Calculated properties

Calculations on RbLiPb$_2$Te$_3$ (R3m, No. 160) with r²SCAN yield an optical dielectric constant of 9.27, a frequency of the lowest Γ-point optical mode of 31 cm-1 and a maximum phonon frequency ω$_{max}$ at Γ (with NAC) of 337 cm-1.
Calculations on Th$_2$N$_2$S (P-3m1, No. 164) with r²SCAN yield an E$_{form}$ of -2.3 eV/atom.
With r2SCAN, on the structure from r2SCAN, of the electrons alone, at long wavelengths, we obtain for Zn19Si9O36(SO4) (P1) a n (r²SCAN) of 1.780 and a r²SCAN-calculated refractive index anisotropy Δn of 0.019.
With r²SCAN, we obtain for ThAu3 (P63/mmc) a theoretical bandgap energy of 0.0 eV.
Calculations on C14 LuMg$_2$ (P6$_3$/mmc, No. 194) with anisotropic Eliashberg theory in PBEsol yield a critical temperature within the anisotropic Migdal–Eliashberg formalism of 0.1 K.
With r²SCAN, we obtain for wurtz-kesterite Cu$_2$ZnGeO$_4$ a calculated density of 5.78 g/cm³, a decomposition energy ΔE$_d$ (compound minus competing phases) of 138 meV per atom and a cohesive energy (E$_{coh}$) of 4.22 eV/atom.
Calculations on CaNbVO$_6$ (P1, No. 1) with GGA-PBEsol yield an average volume per atom of 13 Å³ per atom.
With RPBE against the same structure, we obtain for MgPtGe (F-43m, No. 216) (compare: structure) a RPBE energy relative to the lower-energy structure reported for its trial of 38 meV per atom.
With r²SCAN, we obtain for In2O2(CN2) (P-3m1) a calculated density of 5.74 g/cm³, a decomposition energy ΔE$_d$ (compound minus competing phases) of 71 meV per atom and a cohesive energy (E$_{coh}$) of 4.79 eV/atom.
Calculations on BaTl$_3$ (P6$_3$/mmc, No. 194) with r²SCAN yield a net magnetization of 0.0 Bohr magnetons per atom.
With r²SCAN, we obtain for CsPdTlAs$_2$ (Pmma, No. 51) a theoretical bandgap energy of 0.3 eV.
Calculations on NaBeP (P63/mmc) with HSE06 yield an E$_{form}$ of -0.5 eV/atom.
Calculations on RbB$_5$C (Pm, No. 6) with r2SCAN, of the electrons alone, at long wavelengths yield an index of refraction of 2.435 and a birefringence Δn of 0.025.
With HSE06, we obtain for AgAuSe (Cmme, No. 67) a net magnetization of 0.0 Bohr magnetons per atom.
With r2SCAN+rVV10, we obtain for K$_2$TiGeSe$_4$ (I-42m, No. 121) a theoretical smallest direct band-gap energy E$_g$,dir of 1.86 eV.
Calculations on Cs$_4$HgP$_2$ (R-3m, No. 166) with r2SCAN+rVV10 yield a net magnetization of 0.0 Bohr magnetons per atom.
Calculations on FeSi-type TcSi with r²SCAN yield an average volume per atom of 13 Å³ per atom.
With r2SCAN+rVV10, we obtain for Tl$_2$SiF$_6$ (Fm-3m, No. 225) a net magnetization of 0.0 Bohr magnetons per atom.
Calculations on Zr2S3Cl (P3m1) with rev-vdW-DF2 yield a net magnetization of 0.0 Bohr magnetons per atom.
With GGA-PBEsol, we obtain for LaPt$_2$Cd$_2$ (I4/mmm, No. 139) an E$_{form}$ of -0.7 eV/atom.
With r2SCAN+rVV10, we obtain for Mo$_2$O$_6$·H$_2$O (P2$_1$, No. 4) a min. optical phonon freq. of 72 cm-1 and a maximum phonon frequency ω$_{max}$ at Γ (with NAC) of 3648 cm-1.
Calculations on Bi$_2$CdS$_4$ (Fd-3m, No. 227) with GGA-PBE yield an average volume per atom of 28 Å³ per atom.
Calculations on Na$_2$Se$_2$ (P6$_3$/mmc, No. 194) with r2SCAN+rVV10 yield a min. optical phonon freq. of 47 cm-1, a maximum phonon frequency ω$_{max}$ at Γ (with NAC) of 252 cm-1 and a Na vibrational wavenumber (in phase with its own images) of 162 cm-1.
Calculations on Sr$_3$Pt (Cmcm, No. 63) with r²SCAN yield a calculated density of 4.97 g/cm³, a decomposition energy ΔE$_d$ (compound minus competing phases) of 30 meV per atom, a cohesive energy (E$_{coh}$) of 3.31 eV/atom and an electronic density of states at the Fermi level N(E$_F$) of 0.44 per eV per atom.
Calculations on Lu$_6$WO$_{12}$ (R-3, No. 148) with r²SCAN yield a net magnetization of 0.0 Bohr magnetons per atom.
Calculations on MgMoN$_2$ (P6$_3$/mmc, No. 194) with the RPA on formation and cohesion (on PBEsol's orbitals) yield a formation energy E$_f$ at the RPA level of -0.94 eV/atom and a cohesive energy E$_{coh}$ from ACFDT-RPA of 5.29 eV/atom.
Calculations on LiSr3NbO6 (R-3c) with HSE06 yield a theoretical smallest direct band-gap energy E$_g$,dir of 4.96 eV, a calculated density of 4.94 g/cm³ and a decomposition energy ΔE$_d$ (compound minus competing phases) of -10 meV per atom.
With r²SCAN, we obtain for TiTaH7As4O18 (P1) a calculated density of 4.01 g/cm³, a decomposition energy ΔE$_d$ (compound minus competing phases) of 35 meV per atom and a cohesive energy (E$_{coh}$) of 4.53 eV/atom.
With r²SCAN, we obtain for Mg$_5$Ga$_2$Sn (P4/mmm, No. 123) a calculated density of 3.86 g/cm³, a decomposition energy ΔE$_d$ (compound minus competing phases) of 74 meV per atom, a cohesive energy (E$_{coh}$) of 2.31 eV/atom and an electronic density of states at the Fermi level N(E$_F$) of 0.36 per eV per atom.
With r2SCAN+rVV10, we obtain for CsSrI$_3$ (Cmcm, No. 63) an orientation-averaged dn/dp of 43.82 10⁻³ per GPa, a largest stress-optical coefficient of 15.2 per TPa, a highest AO figure of merit for longitudinal acoustic waves of 60.98 10⁻¹⁵ s³/kg and a largest Brillouin scattering figure of merit n⁷p²/ρv of 420.8 10⁻⁹ m² s/kg.
Calculations on WTeSe (Pnma, No. 62) with r²SCAN yield a calculated density of 8.68 g/cm³, a decomposition energy ΔE$_d$ (compound minus competing phases) of 33 meV per atom and a cohesive energy (E$_{coh}$) of 4.59 eV/atom.
Calculations on ordered In$_{0.5}$Al$_{0.5}$F$_2$ (I4/mcm, No. 140) with r²SCAN yield a net magnetization of 0.0 Bohr magnetons per atom.